The vacancy-O pair ($\mathrm{Va_{Al}}$–$\mathrm{O_{As}}$) in B3 aluminum arsenide (defect charge 0, point group C3v) was studied in r2SCAN (remark: the ground state's spin is unsure), where its average O–Al bond length (3 bonds of the defect O, 64-site supercell, single k-point) equals 1.921 Å and its total magnetic moment (spin contribution) equals 2 μB.